We ran DFT-r2SCAN on CaYGa$_{3}$ in Cmcm, #63 and found that its wavelength (dip in reflectance) is 420 nm and its reflectance (dip in reflectance) is 38 %.
We ran DFT-r2SCAN on Sc$_{2}$HfSe$_{4}$ in C2/m, #12 and found that its wavelength (dip in reflectance) is 580 nm and its reflectance (dip in reflectance) is 16 %.
When Zr$_{6}$Zn$_{5}$Ga in Immm, #71 is calculated with DFT-r2SCAN, the wavelength (dip in reflectance) is 420 nm and the reflectance (dip in reflectance) is 50 %.
When Sc$_{6}$GeTe$_{2}$Se$_{3}$ in C2/m, #12 is calculated with DFT-r2SCAN, the wavelength (dip in reflectance) is 390 nm and the reflectance (dip in reflectance) is 27 %.
We ran r2SCAN+rVV10 on Ba2SnBiSb in Pmmn and found that its wavelength (dip in reflectance) is 400 nm and its reflectance (dip in reflectance) is 43 %.
We ran r2SCAN+rVV10 on CaScSb in I4/mmm and found that its wavelength (dip in reflectance) is 670 nm and its reflectance (dip in reflectance) is 24 %.
We ran DFT-r2SCAN on SrCaPt in Pnma, #62 and found that its wavelength (dip in reflectance) is 430 nm and its reflectance (dip in reflectance) is 26 %.
We ran DFT-r2SCAN on La2Pt4InAl3 in P-4m2 and found that its wavelength (dip in reflectance) is 400 nm and its reflectance (dip in reflectance) is 33 %.